First-principles data

* non-crystalline In–Ga–Zn oxide with [In]:[Ga]:[Zn] = 1:4:1, O atom (bonded to 3 Ga; to 1 In and 2 Ga without the defect; 3.26 Å from the defect) at an O vacancy holding one H (charge -1; as H on metal; the missing O was bonded to 1 In, 1 Ga and 1 Zn; nearest metals Ga at 1.7 Å, In at 2.0 Å, Zn at 2.2 Å, Ga at 3.2 Å and Ga at 3.7 Å): r²SCAN (remark: not checked against measurements; a learned potential made the glass; metals trap two of the electrons, and in HSE06 such forms are almost never as stable as charge +1; without the cell's charged background, about 0.2 eV higher per unit of positive charge; with the core hole its sign may differ) initial-state chemical shift of the O 1s binding energy from its mean in the defect-free film 0.13 eV, initial-state O 1s core-level shift (CLS) from the same atom's binding energy in the pristine structure 0.29 eV
* amorphous In-Ga-Zn oxide (In:Ga:Zn = 1:3:6), O atom (bonded to 1 Ga and 2 Zn; 2.85 Å from the defect) (the lower in shift of 2 such) at interstitial H (charge -1; as H on metal; nearest metals Zn at 1.6 Å, Zn at 1.9 Å, Zn at 2.7 Å, Ga at 2.9 Å and Zn at 3.3 Å): r²SCAN (remark: not checked against measurements; a learned potential made the glass; usually not the lowest form at this charge; includes a lasting rearrangement of the glass; without the cell's charged background, about 0.2 eV higher per unit of positive charge; with the core hole its sign may differ) initial-state chemical shift of the O 1s binding energy from its mean in the defect-free film -0.35 eV, initial-state O 1s core-level shift (CLS) from the same atom's binding energy in the pristine structure -0.02 eV
* amorphous oxide of In and Ga in the atomic ratio 1:2, O atom (bonded to 2 In and 1 Ga; 3.18 Å from the defect) at an O vacancy holding one H (charge +1; as H on metal; the missing O was bonded to 1 In and 2 Ga; nearest metals Ga at 1.7 Å, In at 2.2 Å, Ga at 2.4 Å, In at 3.2 Å and Ga at 3.6 Å): r²SCAN (remark: not checked against measurements; a learned potential made the glass; without the cell's charged background, about 0.2 eV higher per unit of positive charge; with the core hole its sign may differ) initial-state chemical shift of the O 1s binding energy from its mean in the defect-free film 0.00 eV, initial-state O 1s core-level shift (CLS) from the same atom's binding energy in the pristine structure 0.10 eV
* amorphous oxide of In and Zn in the atomic ratio 1:5, O atom (bonded to 2 In and 3 Zn; 3.92 Å from the defect) at interstitial H (charge +1; as a hydroxyl; nearest metals Zn at 2.3 Å, Zn at 2.4 Å, In at 2.5 Å, In at 2.7 Å and Zn at 2.9 Å): r²SCAN (remark: not checked against measurements; a learned potential made the glass; without the cell's charged background, about 0.2 eV higher per unit of positive charge; with the core hole its sign may differ) initial-state chemical shift of the O 1s binding energy from its mean in the defect-free film 0.31 eV, initial-state O 1s core-level shift (CLS) from the same atom's binding energy in the pristine structure 0.00 eV
* amorphous oxide of In and Ga in the atomic ratio 1:5, O atom (bonded to 2 In and 1 Ga; 3.28 Å from the defect) at an O vacancy (charge 0; the missing O was bonded to 1 In and 2 Ga; nearest metals Ga at 1.3 Å, Ga at 1.8 Å, In at 2.4 Å, Ga at 3.3 Å and Ga at 3.6 Å): r²SCAN (remark: not checked against measurements; a learned potential made the glass; with the core hole its sign may differ) initial-state chemical shift of the O 1s binding energy from its mean in the defect-free film -0.55 eV, initial-state O 1s core-level shift (CLS) from the same atom's binding energy in the pristine structure -0.25 eV
* amorphous InGaZnO4, O atom (bonded to 2 Ga and 1 Zn; 3.70 Å from the defect) at an O vacancy with one H 2.7 Å away (charge -1; as H on metal; the missing O was bonded to 1 In and 2 Zn; the metals nearest to the vacant site are Zn at 1.2 Å, Zn at 1.8 Å, In at 2.3 Å, Ga at 2.9 Å and Ga at 2.9 Å): r²SCAN (remark: not checked against measurements; a learned potential made the glass; metals trap two of the electrons, and in HSE06 such forms are almost never as stable as charge +1; without the cell's charged background, about 0.2 eV higher per unit of positive charge; with the core hole its sign may differ) initial-state chemical shift of the O 1s binding energy from its mean in the defect-free film 0.06 eV, initial-state O 1s core-level shift (CLS) from the same atom's binding energy in the pristine structure -0.06 eV
* non-crystalline In–Ga–Zn oxide with [In]:[Ga]:[Zn] = 2:3:1, O atom (bonded to 3 In and 1 Zn; to 2 In and 1 Zn without the defect; 3.15 Å from the defect) at interstitial H (charge -1; as H on metal; nearest metals In at 2.0 Å, In at 2.0 Å, Ga at 2.6 Å, Zn at 3.2 Å and In at 3.3 Å): r²SCAN (remark: not checked against measurements; a learned potential made the glass; usually not the lowest form at this charge; without the cell's charged background, about 0.2 eV higher per unit of positive charge; with the core hole its sign may differ) initial-state chemical shift of the O 1s binding energy from its mean in the defect-free film 0.24 eV, initial-state O 1s core-level shift (CLS) from the same atom's binding energy in the pristine structure -0.07 eV
* amorphous In2O3 (a-In2O3), O atom (bonded to 4 In; 3.52 Å from the defect) at an O vacancy holding one H (charge +1; as H on metal; the missing O was bonded to 4 In; nearest metals In at 2.0 Å, In at 2.4 Å, In at 2.5 Å, In at 2.6 Å and In at 3.4 Å): r²SCAN (remark: not checked against measurements; a learned potential made the glass; without the cell's charged background, about 0.2 eV higher per unit of positive charge; with the core hole its sign may differ) initial-state chemical shift of the O 1s binding energy from its mean in the defect-free film 0.07 eV, initial-state O 1s core-level shift (CLS) from the same atom's binding energy in the pristine structure -0.11 eV
* amorphous oxide of In and Ga in the atomic ratio 2:1, O atom (bonded to 2 In and 1 Ga; 3.81 Å from the defect) at interstitial H (charge -1; as H on metal; nearest metals Ga at 1.6 Å, In at 2.1 Å, Ga at 3.0 Å, Ga at 3.1 Å and Ga at 3.4 Å): r²SCAN (remark: not checked against measurements; a learned potential made the glass; usually not the lowest form at this charge; without the cell's charged background, about 0.2 eV higher per unit of positive charge; with the core hole its sign may differ) initial-state chemical shift of the O 1s binding energy from its mean in the defect-free film -0.14 eV, initial-state O 1s core-level shift (CLS) from the same atom's binding energy in the pristine structure 0.01 eV
* amorphous In-Ga-Zn oxide (In:Ga:Zn = 3:2:1), O atom (bonded to 2 In, 1 Ga and 1 Zn; 3.12 Å from the defect) at interstitial H (charge -1; as a hydroxyl; nearest metals Zn at 2.4 Å, Zn at 2.6 Å, Ga at 2.7 Å, In at 2.7 Å and In at 3.0 Å): r²SCAN (remark: not checked against measurements; a learned potential made the glass; metals trap two of the electrons, and in HSE06 such forms are almost never as stable as charge +1; includes a lasting rearrangement of the glass; without the cell's charged background, about 0.2 eV higher per unit of positive charge; with the core hole its sign may differ) initial-state chemical shift of the O 1s binding energy from its mean in the defect-free film 0.53 eV, initial-state O 1s core-level shift (CLS) from the same atom's binding energy in the pristine structure -0.01 eV
* amorphous In-Ga-Zn oxide (In:Ga:Zn = 4:1:1), O atom (bonded to 1 In and 2 Zn; 3.34 Å from the defect) at an O vacancy (charge +2; the missing O was bonded to 2 In and 1 Ga; nearest metals In at 2.3 Å, Ga at 2.6 Å, In at 2.8 Å, Zn at 3.0 Å and In at 3.8 Å): r²SCAN (remark: not checked against measurements; a learned potential made the glass; without the cell's charged background, about 0.2 eV higher per unit of positive charge; with the core hole its sign may differ) initial-state chemical shift of the O 1s binding energy from its mean in the defect-free film -0.72 eV, initial-state O 1s core-level shift (CLS) from the same atom's binding energy in the pristine structure 0.08 eV
* amorphous Ga-Zn oxide (Ga:Zn = 5:1), O atom (bonded to 3 Ga; 2.35 Å from the defect) at interstitial H (charge -1; as a hydroxyl; nearest metals Ga at 2.4 Å, Ga at 2.5 Å, Ga at 2.6 Å, Ga at 3.1 Å and Ga at 3.2 Å): r²SCAN (remark: not checked against measurements; a learned potential made the glass; metals trap two of the electrons; includes a lasting rearrangement of the glass; without the cell's charged background, about 0.2 eV higher per unit of positive charge; with the core hole its sign may differ) initial-state chemical shift of the O 1s binding energy from its mean in the defect-free film 0.67 eV, initial-state O 1s core-level shift (CLS) from the same atom's binding energy in the pristine structure -0.10 eV
* amorphous oxide of In and Ga in the atomic ratio 3:1, O atom (bonded to 4 In; 3.18 Å from the defect) at an O vacancy holding one H (charge +1; as H on metal; the missing O was bonded to 3 In; nearest metals In at 2.2 Å, In at 2.5 Å, In at 2.6 Å, In at 2.8 Å and Ga at 3.0 Å): r²SCAN (remark: not checked against measurements; a learned potential made the glass; without the cell's charged background, about 0.2 eV higher per unit of positive charge; with the core hole its sign may differ) initial-state chemical shift of the O 1s binding energy from its mean in the defect-free film 0.30 eV, initial-state O 1s core-level shift (CLS) from the same atom's binding energy in the pristine structure 0.23 eV
* non-crystalline In–Ga–Zn oxide with [In]:[Ga]:[Zn] = 10:1:1, O atom (bonded to 3 In; 2.96 Å from the defect) at an O vacancy holding one H (charge +1; as H on metal; the missing O was bonded to 3 In and 1 Ga; nearest metals Ga at 1.9 Å, In at 2.3 Å, In at 2.5 Å, In at 2.8 Å and In at 3.5 Å): r²SCAN (remark: not checked against measurements; a learned potential made the glass; without the cell's charged background, about 0.2 eV higher per unit of positive charge; with the core hole its sign may differ) initial-state chemical shift of the O 1s binding energy from its mean in the defect-free film 0.25 eV, initial-state O 1s core-level shift (CLS) from the same atom's binding energy in the pristine structure 0.16 eV
* amorphous In-Ga-Zn oxide (In:Ga:Zn = 2:1:2), O atom (bonded to 1 Ga and 2 Zn; 2.76 Å from the defect) at an O vacancy (charge +2; the missing O was bonded to 2 In and 1 Zn; nearest metals In at 1.7 Å, In at 2.4 Å, Zn at 2.8 Å, Ga at 3.1 Å and Zn at 3.5 Å): r²SCAN (remark: not checked against measurements; a learned potential made the glass; without the cell's charged background, about 0.2 eV higher per unit of positive charge; with the core hole its sign may differ) initial-state chemical shift of the O 1s binding energy from its mean in the defect-free film 0.04 eV, initial-state O 1s core-level shift (CLS) from the same atom's binding energy in the pristine structure 0.44 eV
* amorphous In-Ga-Zn oxide (In:Ga:Zn = 5:1:6), O atom (bonded to 1 In and 2 Zn; 3.80 Å from the defect) at interstitial H (charge +1; as a hydroxyl; nearest metals Zn at 2.4 Å, Zn at 2.4 Å, In at 2.6 Å, Ga at 2.7 Å and In at 2.9 Å): r²SCAN (remark: not checked against measurements; a learned potential made the glass; without the cell's charged background, about 0.2 eV higher per unit of positive charge; with the core hole its sign may differ) initial-state chemical shift of the O 1s binding energy from its mean in the defect-free film -0.32 eV, initial-state O 1s core-level shift (CLS) from the same atom's binding energy in the pristine structure 0.22 eV
* non-crystalline In–Ga–Zn oxide with [In]:[Ga]:[Zn] = 1:1:4, O atom (bonded to 2 In and 2 Zn; 3.14 Å from the defect) at interstitial H (charge -1; as H on metal; nearest metals Zn at 1.6 Å, Zn at 1.7 Å, In at 2.9 Å, In at 2.9 Å and Zn at 3.0 Å): r²SCAN (remark: not checked against measurements; a learned potential made the glass; usually not the lowest form at this charge; without the cell's charged background, about 0.2 eV higher per unit of positive charge; with the core hole its sign may differ) initial-state chemical shift of the O 1s binding energy from its mean in the defect-free film -0.21 eV, initial-state O 1s core-level shift (CLS) from the same atom's binding energy in the pristine structure 0.01 eV
* amorphous oxide of Ga and Zn in the atomic ratio 1:5, O atom (bonded to 4 Zn; 3.58 Å from the defect) at an O vacancy holding one H (charge +1; as H on metal; the missing O was bonded to 2 Ga and 1 Zn; nearest metals Ga at 1.9 Å, Ga at 2.0 Å, Zn at 2.6 Å, Zn at 3.0 Å and Zn at 3.4 Å): r²SCAN (remark: not checked against measurements; a learned potential made the glass; without the cell's charged background, about 0.2 eV higher per unit of positive charge; with the core hole its sign may differ) initial-state chemical shift of the O 1s binding energy from its mean in the defect-free film -0.18 eV, initial-state O 1s core-level shift (CLS) from the same atom's binding energy in the pristine structure 0.32 eV
* amorphous In-Ga-Zn oxide (In:Ga:Zn = 3:1:1), O atom (bonded to 3 In and 1 Ga; 2.68 Å from the defect) at an O vacancy holding two H (charge 0; as two H on metals; the missing O was bonded to 4 In; nearest metals In at 2.1 Å, In at 2.2 Å, In at 2.4 Å, In at 2.6 Å and In at 3.8 Å): r²SCAN (remark: not checked against measurements; a learned potential made the glass; the structure isn't a minimum in HSE06; with the core hole its sign may differ) initial-state chemical shift of the O 1s binding energy from its mean in the defect-free film 0.66 eV, initial-state O 1s core-level shift (CLS) from the same atom's binding energy in the pristine structure 0.21 eV
* amorphous In-Zn oxide (In:Zn = 1:1), O atom (bonded to 3 In and 1 Zn; 2.92 Å from the defect) at an O vacancy holding two H (charge 0; as two H on metals; the missing O was bonded to 2 In and 2 Zn; nearest metals Zn at 2.0 Å, In at 2.1 Å, Zn at 2.5 Å, In at 2.7 Å and In at 3.4 Å): r²SCAN (remark: not checked against measurements; a learned potential made the glass; the structure isn't a minimum in HSE06; with the core hole its sign may differ) initial-state chemical shift of the O 1s binding energy from its mean in the defect-free film 0.07 eV, initial-state O 1s core-level shift (CLS) from the same atom's binding energy in the pristine structure -0.17 eV
* amorphous In-Ga oxide (In:Ga = 1:1), O atom (bonded to 1 In and 2 Ga; 2.78 Å from the defect) at interstitial H (charge -1; as H on metal; nearest metals Ga at 1.6 Å, In at 2.0 Å, Ga at 2.7 Å, In at 2.7 Å and Ga at 3.3 Å): r²SCAN (remark: not checked against measurements; a learned potential made the glass; usually not the lowest form at this charge; without the cell's charged background, about 0.2 eV higher per unit of positive charge; with the core hole its sign may differ) initial-state chemical shift of the O 1s binding energy from its mean in the defect-free film -0.35 eV, initial-state O 1s core-level shift (CLS) from the same atom's binding energy in the pristine structure -0.15 eV
* non-crystalline In–Ga–Zn oxide with [In]:[Ga]:[Zn] = 1:3:2, O atom (bonded to 1 In, 1 Ga and 1 Zn; 3.42 Å from the defect) at an O vacancy with one H 3.8 Å away (charge -1; as H on metal; the missing O was bonded to 3 Ga; the metals nearest to the vacant site are Ga at 1.4 Å, In at 2.1 Å, Zn at 2.4 Å, Ga at 3.3 Å and Ga at 3.4 Å): r²SCAN (remark: not checked against measurements; a learned potential made the glass; metals trap two of the electrons, and in HSE06 such forms are almost never as stable as charge +1; without the cell's charged background, about 0.2 eV higher per unit of positive charge; with the core hole its sign may differ) initial-state chemical shift of the O 1s binding energy from its mean in the defect-free film -0.51 eV, initial-state O 1s core-level shift (CLS) from the same atom's binding energy in the pristine structure -0.59 eV
* amorphous In-Ga-Zn oxide (In:Ga:Zn = 1:1:2), O atom (bonded to 1 In, 1 Ga and 1 Zn; 3.13 Å from the defect) at interstitial H (charge -1; as H on metal; nearest metals Zn at 1.6 Å, In at 1.9 Å, Ga at 2.5 Å, Ga at 3.0 Å and Ga at 3.4 Å): r²SCAN (remark: not checked against measurements; a learned potential made the glass; usually not the lowest form at this charge; includes a lasting rearrangement of the glass; without the cell's charged background, about 0.2 eV higher per unit of positive charge; with the core hole its sign may differ) initial-state chemical shift of the O 1s binding energy from its mean in the defect-free film -0.57 eV, initial-state O 1s core-level shift (CLS) from the same atom's binding energy in the pristine structure -0.06 eV
* amorphous oxide of Ga and Zn in the atomic ratio 1:1, O atom (bonded to 1 Ga and 3 Zn; 2.95 Å from the defect) at an O vacancy holding one H (charge +1; as H on metal; the missing O was bonded to 2 Ga and 1 Zn; nearest metals Ga at 1.5 Å, Ga at 2.1 Å, Zn at 2.3 Å, Ga at 3.3 Å and Ga at 3.4 Å): r²SCAN (remark: not checked against measurements; a learned potential made the glass; without the cell's charged background, about 0.2 eV higher per unit of positive charge; with the core hole its sign may differ) initial-state chemical shift of the O 1s binding energy from its mean in the defect-free film 0.67 eV, initial-state O 1s core-level shift (CLS) from the same atom's binding energy in the pristine structure 0.09 eV
* non-crystalline In–Ga–Zn oxide with [In]:[Ga]:[Zn] = 2:1:3, O atom (bonded to 2 Ga and 2 Zn; to 1 In, 1 Ga and 1 Zn without the defect; 2.92 Å from the defect) at an O vacancy (charge +2; the missing O was bonded to 1 Ga and 2 Zn; nearest metals Zn at 2.0 Å, Ga at 2.4 Å, Zn at 2.7 Å, Zn at 2.8 Å and Ga at 3.3 Å): r²SCAN (remark: not checked against measurements; a learned potential made the glass; includes a lasting rearrangement of the glass; without the cell's charged background, about 0.2 eV higher per unit of positive charge; with the core hole its sign may differ) initial-state chemical shift of the O 1s binding energy from its mean in the defect-free film 0.47 eV, initial-state O 1s core-level shift (CLS) from the same atom's binding energy in the pristine structure 0.69 eV
* amorphous Ga2O3, O atom (bonded to 3 Ga; 2.82 Å from the defect) at interstitial H (charge +1; as a hydroxyl; nearest metals Ga at 2.4 Å, Ga at 2.5 Å, Ga at 2.8 Å, Ga at 3.0 Å and Ga at 3.1 Å): r²SCAN (remark: not checked against measurements; a learned potential made the glass; includes a lasting rearrangement of the glass; without the cell's charged background, about 0.2 eV higher per unit of positive charge; with the core hole its sign may differ) initial-state chemical shift of the O 1s binding energy from its mean in the defect-free film 0.22 eV, initial-state O 1s core-level shift (CLS) from the same atom's binding energy in the pristine structure 0.74 eV
* amorphous oxide of In and Zn in the atomic ratio 1:3, O atom (bonded to 2 In and 2 Zn; 3.84 Å from the defect) at an O vacancy holding one H (charge +1; as H on metal; the missing O was bonded to 3 In and 1 Zn; nearest metals In at 2.0 Å, In at 2.3 Å, Zn at 2.6 Å, In at 2.7 Å and In at 3.6 Å): r²SCAN (remark: not checked against measurements; a learned potential made the glass; without the cell's charged background, about 0.2 eV higher per unit of positive charge; with the core hole its sign may differ) initial-state chemical shift of the O 1s binding energy from its mean in the defect-free film 0.09 eV, initial-state O 1s core-level shift (CLS) from the same atom's binding energy in the pristine structure -0.08 eV
* amorphous In-Ga-Zn oxide (In:Ga:Zn = 1:2:1), O atom (bonded to 3 In; 3.09 Å from the defect) at interstitial H (charge -1; as a hydroxyl; nearest metals Zn at 2.3 Å, Ga at 2.6 Å, In at 2.7 Å, In at 2.7 Å and In at 2.8 Å): r²SCAN (remark: not checked against measurements; a learned potential made the glass; metals trap two of the electrons, and in HSE06 such forms are almost never as stable as charge +1; includes a lasting rearrangement of the glass; without the cell's charged background, about 0.2 eV higher per unit of positive charge; with the core hole its sign may differ) initial-state chemical shift of the O 1s binding energy from its mean in the defect-free film -0.78 eV, initial-state O 1s core-level shift (CLS) from the same atom's binding energy in the pristine structure -0.21 eV
* amorphous oxide of In and Zn in the atomic ratio 1:2, O atom (bonded to 1 In and 3 Zn; 3.22 Å from the defect) at interstitial H (charge -1; as H on metal; nearest metals Zn at 1.6 Å, Zn at 1.7 Å, In at 2.8 Å, Zn at 2.8 Å and Zn at 3.3 Å): r²SCAN (remark: not checked against measurements; a learned potential made the glass; usually not the lowest form at this charge; without the cell's charged background, about 0.2 eV higher per unit of positive charge; with the core hole its sign may differ) initial-state chemical shift of the O 1s binding energy from its mean in the defect-free film 0.34 eV, initial-state O 1s core-level shift (CLS) from the same atom's binding energy in the pristine structure 0.00 eV